compound, space group, method, net magnetic moment μ [μ_B/atom]
TlBiO2(NO3)2, I212121, r2SCAN+rVV10, 0.00